Computed values

Q: What does r2SCAN+rVV10 give for the etch step (*Si)GeH2F + HCl(g) → *SiH + GeH2ClF(g) (HCl breaking the last Ge-Si back bond) on Si(111) with a monolayer of H (one on each outermost Si atom) (1.15 nm² slab model) (remark: this method missed its lab check on barriers)?
A: The activation energy E_a with respect to the adsorbed reactant state is 1.48 eV, the barrier height relative to the separated reactants is 1.17 eV and the reverse barrier from the adsorbed products is 1.62 eV.

Task: estimate the rev-vdW-DF2//r2SCAN+rVV10 result for the etch step COF2(g) → COF (on 1 O) + F (on 1 W) (COF2 breaking its C-F bond) on uncovered monoclinic WO3 (001) (A = 1.08 nm² per surface cell) (remark: not checked against measurements; a higher saddle may lie on the way).
Answer: energy barrier from the adsorbed state 1.18 eV, TS energy relative to separated reactants 0.60 eV, reverse reaction barrier 0.45 eV and highest overall barrier between any state and a later state on the energy profile 1.18 eV

Q: What does r2SCAN+rVV10 give for the reaction BuSH → SBu* + H* (by S-H scission, opening one of the surface's Si-O bonds; BuSH = butanethiol) on methylated amorphous SiO2 (a model of SiOCH), with 2.8 Si-CH3 and 1.4 OH per nm² (1.45 nm² cell) (remark: this method missed its lab check on barriers; one patch of a glass that a learned potential made; the slab may have a lower form)?
A: The reaction barrier from the adsorbed state is 1.46 eV and the TS energy relative to separated reactants is 0.71 eV.

Task: estimate the HSE06-D3(BJ)//r2SCAN+rVV10 result for the reaction O-H* + APTES → O-Si(OEt)2(C3H8N)* + EtOH (APTES = (3-aminopropyl)triethoxysilane) on a-HfO2 (6.7 OH/nm²) (slab cell with a surface area of 1.19 nm²) (remark: r2SCAN+rVV10 missed its lab check on barriers; one patch of a glass that a learned potential made).
Answer: reaction barrier from the adsorbed state 1.04 eV and TS energy relative to separated reactants -1.21 eV

Task: estimate the optB88-vdW//r2SCAN+rVV10 result for the reaction O-H* + RuCpEt(CO)2 → O-RuEt(CO)2* + CpH (RuCpEt(CO)2 = dicarbonyl(cyclopentadienyl)(ethyl)ruthenium) on TiN(111) with a full monolayer of O at the next-layer N lattice sites and 1/3 ML H bonded to O (slab cell with a surface area of 0.93 nm²) (remark: r2SCAN+rVV10 missed its lab check on barriers; from a constrained structure, not a true saddle).
Answer: reaction barrier from the adsorbed state 1.41 eV and TS energy relative to separated reactants 0.39 eV

Task: estimate the r2SCAN+rVV10 result for the reaction SiHCl3(g) → SiHCl2* + Cl* (dissociative adsorption) at the two atoms of one dimer (bare Ge and bare Ge) on otherwise Cl-terminated Ge(001)-(2×1) (lateral cell area of 2.56 nm²) (remark: this method missed its lab check on barriers).
Answer: energy barrier measured from the adsorbed state 0.69 eV, transition state energy with respect to the isolated reactants 0.01 eV, E_a,rev 1.35 eV and energetic span δE, max(E_j − E_i) with state j after state i 0.69 eV

Q: What does rev-vdW-DF2//r2SCAN+rVV10 give for the reaction N-H* + N-SiCl3* → (N)2SiCl2* + HCl (later ligand exchange; following N-H* + SiCl4 → N-SiCl3* + HCl; the grafted Si is bonded to one NH of the surface) on β-Si3N4(0001) bearing 6.0 NH2 groups and 6.0 NH groups per nm² (lateral cell area of 1.50 nm²) (remark: r2SCAN+rVV10 missed its lab check on barriers)?
A: The forward reaction barrier, E_a,fwd is 1.86 eV and the reverse barrier from the adsorbed products is 1.50 eV.

Task: estimate the r2SCAN+rVV10 result for the reaction P (adatom) + Si (top layer) → P (top layer) + Si (adatom) (an adatom's exchange into the top layer) on biaxially strained (−1.5%) clean Si(001)-(2×1) (lateral cell area of 2.29 nm²) (remark: not checked against measurements).
Answer: forward reaction barrier, E_a,fwd 1.13 eV and E_a,rev 1.10 eV

Task: estimate the r2SCAN+rVV10 result for the reaction SiH3Cl(g) → SiH3* + Cl* (dissociative adsorption) at neighbouring atoms of two dimers in one row (bare Ge and bare Ge) on otherwise H-terminated Si(001)-(2×1) (lateral cell area of 2.36 nm²) (remark: this method missed its lab check on barriers).
Answer: energy barrier measured from the adsorbed state 0.10 eV, transition state energy with respect to the isolated reactants -0.26 eV, E_a,rev 1.65 eV and energetic span δE, max(E_j − E_i) with state j after state i 0.10 eV

Q: What does RPBE//r2SCAN+rVV10 give for the reaction Ga(CH3)3(g) → Ga(CH3)2* + CH3* (dissociative adsorption; Ga(CH3)2 goes to the N rest atom and CH3 to the Ga adatom) at an adatom and the nearest rest atom (bare Ga and bare N) on clean GaN(000-1)-(2×2) surface with Ga adatoms (lateral cell area of 1.05 nm²) (remark: r2SCAN+rVV10 missed its lab check on barriers)?
A: The energy barrier measured from the adsorbed state is 0.03 eV, the transition state energy with respect to the isolated reactants is -0.55 eV and the E_a,rev is 1.58 eV.

Q: What does RPBE//r2SCAN+rVV10 give for the reaction O-H* + SiH(NMe2)3 → O-SiH(NMe2)2* + HNMe2 (first ligand exchange) on hydroxylated bixbyite In2O3(111), OH_br density = 3.4 nm⁻² (br = bridging) (lateral cell area of 1.78 nm²) (remark: r2SCAN+rVV10 missed its lab check on barriers)?
A: The energy barrier measured from the adsorbed state is 1.28 eV, the transition state energy with respect to the isolated reactants is 1.84 eV, the reverse barrier from the adsorbed products is 1.94 eV and the ΔE‡_overall, largest rise from any state to a subsequent one, desorption step included is 1.84 eV.

Q: What does optB88-vdW//r2SCAN+rVV10 give for the reaction SiMe2(C2H4CF3)(NMe2) → C7H15F3NSi* + H* (by C-H scission; SiMe2(C2H4CF3)(NMe2) = (dimethylamino)dimethyl(3,3,3-trifluoropropyl)silane) on bare W(110) (1.13 nm² cell) (remark: r2SCAN+rVV10 missed its lab check on barriers)?
A: The reaction barrier from the adsorbed state is 0.43 eV and the TS energy relative to separated reactants is -0.87 eV.

Q: What does rev-vdW-DF2//r2SCAN+rVV10 give for the ligand transfer F* + TiCl4 → Cl* + TiFCl3, which hands Cl to the added Hf atom (originally bonded to 6 F) on HfF4(100) with one added HfF4 unit (1.52 nm² cell) (remark: r2SCAN+rVV10 missed its lab check on barriers; a higher saddle may lie on the way)?
A: The energy barrier from the adsorbed state is 0.10 eV, the TS energy relative to separated reactants is -0.62 eV, the reverse barrier from the adsorbed products is 0.08 eV and the max_(i<j) (E_j − E_i) along the reaction path, including desorption is 0.79 eV.

Task: estimate the r2SCAN+rVV10 result for the reaction AlCl3 → AlCl2* + Cl* (dissociative adsorption) on bare Ru(0001) (1.01 nm² cell) (remark: this method missed its lab check on barriers; a barrierless path may exist).
Answer: energy barrier measured from the adsorbed state 0.03 eV, transition state energy with respect to the isolated reactants -2.60 eV and E_a,rev 0.31 eV

Task: estimate the ωB97M-V//r2SCAN+rVV10 result for the ligand transfer F* + Hacac → acac* + HF, which hands acac to a top La atom (originally bonded to 9 F) on LaF3(0001) surface (A = 1.33 nm² per surface cell) (remark: r2SCAN+rVV10 missed its lab check on barriers; a higher saddle may lie on the way; a lower path may exist; other bonds change too).
Answer: energy barrier from the adsorbed state 1.05 eV, TS energy relative to separated reactants -0.32 eV and reverse barrier from the adsorbed products 0.14 eV

Task: estimate the optB88-vdW//r2SCAN+rVV10 result for the reaction SiMe3(NMe2) → SiMe3* + NMe2* (SiMe3(NMe2) = (dimethylamino)trimethylsilane) on hydroxylated monoclinic ZrO2 (-111) surface with a bridging OH density of 4.5 nm⁻² (slab cell with a surface area of 1.33 nm²) (remark: r2SCAN+rVV10 missed its lab check on barriers; includes a rearrangement of the surface; the saddle may be that of another motion).
Answer: reaction barrier from the adsorbed state 1.35 eV